First-principles data

According to MACE-MPA-0 (machine-learned potential), Zr_{Ti} (5-fold site) in tetragonal GeTi2 (space group P4/nmm) (1 out of 16) has a substitution energy E_sub of -0.24 eV.
At the DFT-r2SCAN level, orthorhombic Hf2MoSi2Ta (space group Pmc2_1) shows a DOS near E_F (about ±0.4 eV) of 0.270 states/eV per atom.
At the rVV10 level, a freestanding sheet of monoclinic uranyl metaborate (space group C2) (number of layers: 1) shows an electron affinity of 5.73 eV.
At the DFT-PBEsol level, hexagonal Mg2RhSi (space group P6_3/mmc) shows an atomic volume of 16.5 Å³/atom.
At the DFT-PBEsol level, monoclinic NiPtSb4 (space group P2/m) shows an atomic volume of 22.1 Å³/atom.
According to DFT-r2SCAN, triclinic GeSn2Te4 (space group P-1) has an a-axis length of 4.186 angstrom, a b lattice parameter of 7.383 angstrom and a lattice parameter c of 8.283 angstrom.
According to HSE12s, a (0001)-oriented surface of rhombohedral lanthanum lutetium oxide (space group R-3) (10.2 Å thick film) has an electron affinity of 0.80 eV.
According to DFT (LDA), Ir_{Zn} in wurtzite zinc sulphide (1 out of 18) has a net spin magnetic moment per cell of 3 Bohr magnetons and a maximum spin magnetic moment on a single atom of 1.724 Bohr magnetons.
According to DFT-r2SCAN, Hf5NbIn2 (space group C2/m) has a DOS near E_F (about ±0.4 eV) of 0.817 states/eV per atom.
According to MACE-MPA-0 (machine-learned potential), tetragonal Cu2NiSi (space group I-4m2) has a second-order elastic constant C44 of 84.79 GPa, a Poisson's ratio (Hill) of 0.344, an isotropic aggregate V_P of 5.670 km s⁻¹, an isotropic aggregate V_S of 2.763 km s⁻¹ and a Debye temperature Θ_D from the average sound velocity of 410.9 K.
According to DFT-PBEsol, Fe_{Mg} in triclinic AuF5Mg (space group P-1) (1 out of 4) has a net spin magnetic moment per cell of 4 Bohr magnetons and a maximum spin magnetic moment on a single atom of 3.678 Bohr magnetons.
According to DFT-r2SCAN, orthorhombic Ba8I4SSeTe2 (space group Immm) has a theoretical density of 5.070 g/cm^3, a mean NN distance of 3.362 angstrom, an a-axis length of 9.685 angstrom, a b lattice parameter of 9.717 angstrom, a lattice parameter c of 13.73 angstrom and a S–neighbour distance averaged over the 6 closest atoms of 3.281 angstrom.
At the DFT-r2SCAN level, Pt substituting for Ge (site 2 of 2) in GeS2 (space group Fdd2) (1 in 12) (remark: doubtful) shows a calculated widest gap in the density of states around E_F of 1.111 eV. In the lab, undoped GeS2 (amorphous) shows an optical gap of 3.07 eV (298 K, Tauc gap).
At the r2SCAN+D3(BJ) level, neutral V_{Al} in trigonal Al2Ga2LaY (space group P-3m1) (24-atom host supercell, chemical potentials taken from the elemental phases) shows an energy of formation of 1.80 eV.
According to DFT-PBEsol, neutral Ti_{Sb} (next to 3 Ti and 3 Zr) in trigonal As2Sb2TiZr3 (space group P3m1) (32-atom host supercell, chemical potentials taken from the elemental phases) has an energy of formation of 3.64 eV.
At the PET-OMat-S (machine-learned potential) level, orthorhombic HfRhSi (space group Pnma) shows a bulk modulus B_0 of 183 GPa.
At the DFT-HSE06 level, Nb_{Ti} in AlB2-type titanium diboride (with 12.5% niobium) shows a DOS near E_F (about ±0.4 eV) of 0.145 states/eV per atom.
According to N12, neutral V_{La} in orthorhombic AgCaLaSi3 (space group Fmmm) (24-atom host supercell) has a DOS near E_F (about ±0.4 eV) of 0.332 states/eV per atom.
At the DFT-r2SCAN level, Hf2PdNiSi4 (space group Pm) shows an a-axis length of 6.024 angstrom, a b lattice parameter of 3.023 angstrom and a lattice parameter c of 6.823 angstrom.
At the DFT-HSE06 level, orthorhombic Nb2Pb3Sn (space group Fdd2) shows a DOS near E_F (about ±0.4 eV) of 0.435 states/eV per atom and an E_mix (ref. NbSn2 and NbPb2, both Fddd) of 8.484 meV/atom.
At the DFT-HSE06 level, triclinic Al3In3N4P2 (space group P1) shows a calculated widest gap in the density of states around E_F of 0.213 eV and a calculated energy gap between occupied and unoccupied states of 0.213 eV.
At the DFT-r2SCAN level, a (100)-oriented surface of tetragonal K2O4PtRb (space group I-4m2) (6.3 Å thick film) shows a DOS near E_F (about ±0.2 eV) of 1.484 states/eV per atom.
According to DFT-PBEsol, a (001)-oriented surface of orthorhombic AlCu5Ni6 (space group Immm) (5.3 Å thick film) has a DOS near E_F (about ±0.2 eV) of 1.175 states/eV per atom.
According to HISS, Si_{B} in rhombohedral B2MnO6Sn (space group R-3) (1 out of 8) has a calculated widest gap in the density of states around E_F of 2.528 eV, a calculated energy gap between occupied and unoccupied states of 1.587 eV, a net spin magnetic moment per cell of 19 Bohr magnetons and a maximum spin magnetic moment on a single atom of 4.473 Bohr magnetons.
According to MGGAC, Sn_{Al} (site 3 of 4) in trigonal Al8Hf3Sc (space group P3m1) (1 out of 24) has a DOS near E_F (about ±0.4 eV) of 0.337 states/eV per atom.
According to DFT-HSE06, a (10-10)-oriented surface of trigonal Co3FeNi8 (space group P-31m) (3.7 Å thick film) (remark: doubtful: it includes the strain energy of another functional's geometry) has a γ_surf of 1.72 J m⁻².
According to DFT-HSE06, triclinic NbO5Se (space group P1) has a calculated widest gap in the density of states around E_F of 4.561 eV and a calculated energy gap between occupied and unoccupied states of 4.561 eV.
According to vdW-DF3-opt1, a (010)-oriented surface of monoclinic BiCaClO2 (space group P2_1/m) (4.1 Å thick film) has an E_vac − E_VBM of 6.38 eV.
According to vdW-DF-cx, Cu_{Ni} (site 3 of 3) in orthorhombic Ca2IrNi4Sb3 (space group C222) (1 out of 12) (remark: doubtful: it includes the strain energy of another functional's geometry) has a substitution energy E_sub of 0.32 eV.
According to TASK, a sheet of CrSeBr (space group Pmmn) (1 layer) has a maximum spin magnetic moment on a single atom of 3.480 Bohr magnetons.
At the DFT-r2SCAN level, F_{O} in tetragonal Bi2O2Sr5 (space group P4/mmm) (1 out of 8) shows a substitution energy E_sub of -0.07 eV.
At the DFT-r2SCAN level, a neutral Pt vacancy (site 1 of 4) in Pt4S5Te3 (space group Pm) (24-atom cell, from the pure elements) (remark: doubtful: it includes the strain energy of another functional's geometry) shows an energy of formation of 2.98 eV.